Simulation summary

Crystal	Space group	System	Theory	Result
ZrPd2In	P4/mmm	(110) facet, 9.6 Å film	LDA (VWN)	density of states within about 0.2 eV of the Fermi level 0.689 states/eV per atom
NiFe	I41/amd	(110) facet, 9.9 Å film	BEEF-vdW	density of states within about 0.2 eV of the Fermi level 1.119 states/eV per atom; spin polarisation near the Fermi level -69.42 %; largest spin moment on one atom 2.984 μB